Simulation summary

When a V_N–S pair near the SiO2/GaN heterointerface on the polar faces (depth 1.3 Å in the GaN, Ga-polar (0001) face against SiO2, interface 1) is calculated with r2SCAN (remark: one site in one model; one charge is only metastable; the defect moves or rebonds away from this site; the same calculation in HSE06 missed its lab check), the Fermi level position above the GaN VBM where the stable charge state changes between +1 and 0 is 2.43 eV.
We ran r2SCAN on interstitial hydrogen close to the interface between pseudomorphic Al0.5Ga0.5N and GaN(0001) (2.6 Å into the Al0.5Ga0.5N from interface 2, the N face, (000-1), of GaN against Al0.5Ga0.5N, bonded to 1 Ga + 1 N at charge +1, bonded to 1 Al + 2 Ga at charge -1) (remark: one site in one model; one charge is only metastable; the same calculation in HSE06 missed its lab check) and found that its Fermi level position above the GaN VBM where the stable charge state changes between +1 and 0 is 2.90 eV.
We ran HISS on V_N defect in the interface region of Al2SiO5 on GaN(0001) (depth 0.8 Å in GaN, interface 2 = N-polar (000-1) GaN meeting Al2SiO5, 3 Ga + 1 Si nearest neighbours) (remark: one site in one model; one charge is only metastable; the same calculation in HSE06 missed its lab check) and found that its Fermi level position above the GaN VBM where the stable charge state changes between -1 and -2 is 4.66 eV.
We ran TASK on C_N near the Si3N4/GaN polar-face interfaces (depth 3.9 Å in the GaN, Ga-polar (0001) face against Si3N4, interface 1) (remark: one site in one model; the same calculation in HSE06 missed its lab check) and found that its Fermi level position above the GaN VBM where the stable charge state changes between 0 and -1 is 0.53 eV.
When V_O defect in the interface region of Al2O3 on GaN(0001) (a-Al2O3/GaN(0001) Ga-face, interface 1, 4.8 Å into the a-Al2O3) is calculated with r2SCAN (remark: one site in one model; a metastable level in HSE06; a lower state of another sort isn't counted; a lower structure may be missing; the same calculation in HSE06 missed its lab check), the Fermi level position above the GaN VBM where the stable charge state changes between +2 and +1 is 1.82 eV.